DFT results

r2SCAN+U run on Gd15 Na1 O48 P1 Ti15 [P1, #1] finished: density = 6.88 g cm⁻³, energy relative to competing phases = 55 meV per atom
r2SCAN+rVV10 run on CsLiSn2 [Fd-3m] finished: density = 4.22 g cm⁻³, energy relative to competing phases = 37 meV per atom, cohesion energy = 2.70 eV/atom
r2SCAN+rVV10 run on B3 Ba2 K1 La2 O9 Te1 [C222₁, #20] finished: density = 4.98 g cm⁻³, energy relative to competing phases = 61 meV per atom, cohesion energy = 6.36 eV/atom
r2SCAN+rVV10 run on α-Rh₂As finished: density = 10.21 g cm⁻³, energy relative to competing phases = -106 meV per atom, cohesion energy = 5.42 eV/atom, total density of states (TDOS) at EF = 0.33 per eV per atom
DFT-PBEsol run on Hf2 N2 Te1 [I4/mmm, #139] finished: density = 10.22 g cm⁻³, energy relative to competing phases = 100 meV per atom, total density of states (TDOS) at EF = 0.20 per eV per atom
DFT-r2SCAN run on O3 Ta1 Zn1 [P1̄, #2] finished: density = 7.14 g cm⁻³, energy relative to competing phases = 122 meV per atom, cohesion energy = 5.98 eV/atom
DFT-r2SCAN run on AlSbO4 [Cmmm] finished: density = 5.77 g cm⁻³, energy relative to competing phases = 8 meV per atom, cohesion energy = 5.22 eV/atom
DFT-r2SCAN run on SrCa2Al2N4 [Cc] finished: density = 3.69 g cm⁻³, energy relative to competing phases = 18 meV per atom, cohesion energy = 4.87 eV/atom
r2SCAN+U run on Ga2 Mn1 O4 [R3̄, #148] finished: density = 4.45 g cm⁻³, energy relative to competing phases = 50 meV per atom
DFT-r2SCAN run on VNi14Si [Pmmm] finished: density = 8.77 g cm⁻³, energy relative to competing phases = 64 meV per atom, cohesion energy = 4.76 eV/atom, total density of states (TDOS) at EF = 1.12 per eV per atom
DFT-r2SCAN run on Ga1 N4 Na4 V1 [I222, #23] finished: density = 3.31 g cm⁻³, cohesion energy = 3.64 eV/atom
DFT-r2SCAN run on SrZrSe3 [Pnma] finished: density = 5.13 g cm⁻³, energy relative to competing phases = 26 meV per atom, cohesion energy = 4.88 eV/atom
r2SCAN+rVV10 run on Cs4GeTe4 [P-43n] finished: density = 4.26 g cm⁻³, energy relative to competing phases = 9 meV per atom, cohesion energy = 2.93 eV/atom
DFT-r2SCAN run on MgPtTeO6 [P6322] finished: density = 6.86 g cm⁻³, energy relative to competing phases = 71 meV per atom, cohesion energy = 4.30 eV/atom
r2SCAN+rVV10 run on Nb1 S4 Sb1 [Cmm2, #35] finished: density = 3.67 g cm⁻³, energy relative to competing phases = 215 meV per atom, cohesion energy = 4.19 eV/atom
DFT-r2SCAN run on Fe2 Si3 Y1 [P3̄m1, #164] finished: density = 5.46 g cm⁻³, energy relative to competing phases = 85 meV per atom, cohesion energy = 5.01 eV/atom, total density of states (TDOS) at EF = 0.34 per eV per atom
r2SCAN+rVV10 run on Cd12 Ge1 Hg5 S12 Se6 [P1, #1] finished: density = 5.83 g cm⁻³, energy relative to competing phases = 55 meV per atom, cohesion energy = 2.69 eV/atom
r2SCAN+rVV10 run on DyAg3Te3 [R-3] finished: density = 7.61 g cm⁻³, energy relative to competing phases = 11 meV per atom
r2SCAN+rVV10 run on Cs1 N4 O2 Pa3 [P2₁/m, #11] finished: density = 9.57 g cm⁻³, energy relative to competing phases = 19 meV per atom, cohesion energy = 7.00 eV/atom
DFT-r2SCAN run on LaY2Pt9 [R-3m] finished: density = 15.40 g cm⁻³, energy relative to competing phases = 13 meV per atom, cohesion energy = 6.31 eV/atom, total density of states (TDOS) at EF = 0.76 per eV per atom
DFT-r2SCAN run on Pd1 Y1 [Cmcm, #63] finished: density = 7.27 g cm⁻³, energy relative to competing phases = -62 meV per atom, cohesion energy = 5.03 eV/atom, total density of states (TDOS) at EF = 0.65 per eV per atom
r2SCAN0 run on Hf1 Mg16 O32 Si7 [P4̄3m, #215] finished: density = 4.01 g cm⁻³, energy relative to competing phases = 58 meV per atom
r2SCAN+rVV10 run on Cs1 F9 K2 Mg3 [Cmcm, #63] finished: density = 3.71 g cm⁻³, energy relative to competing phases = 22 meV per atom, cohesion energy = 4.65 eV/atom
r2SCAN+rVV10 run on Ca3GeSe2S2 [Cmc21] finished: density = 3.55 g cm⁻³, cohesion energy = 4.63 eV/atom